Computed values

* monoclinic PdSb$_{4}$ in P2$_{1}$/c: r²SCAN+rVV10 N(E$_{F}$) 0.35 per eV per atom
* BaIr2Cu in R3m: r²SCAN N(E$_{F}$) 0.49 per eV per atom